Compound & Space group & Theory & Remark & Result \\
\hline
Li6AuCd5 & Immm & DFT-r2SCAN & - & E$_{form}$ -0.29 eV/atom \\
PdAuZn6 & C2/m & DFT-r2SCAN & metallic, and in good metals electrons carry most of the heat & K/G 3.35; v$_{l}$ 3.98 km s⁻¹; transverse acoustic velocity 1.84 km s⁻¹; average elastic wave velocity v$_{m}$ 2.07 km s⁻¹; Debye temperature T$_{D}$ 252 K; minimal lattice thermal conductivity (k$_{min}$) 0.71 W/(m K) \\
AgAl$_{5}$La$_{2}$ & Cmcm & DFT-r2SCAN & - & bare intraband plasma frequency ħω_p 2.67 eV; lowest unscreened intraband plasma energy over electric-field directions 1.78 eV; lowest plasmon frequency 12.85 eV; localised surface plasmon Q factor (−ε$_{1}$/ε$_{2}$) for 633 nm light 0.16; solar absorptance at zero transmittance 38 %; daylight transmission at 10 nm thickness 19 % \\
La2Sc2Ge2O & I4/mmm & DFT-r2SCAN & - & average QTAIM atomic volume of La 25.9 Å3; average QTAIM atomic volume of Sc 11.2 Å3; average QTAIM atomic volume of Ge 33.3 Å3; average QTAIM atomic volume of O 12.7 Å3 \\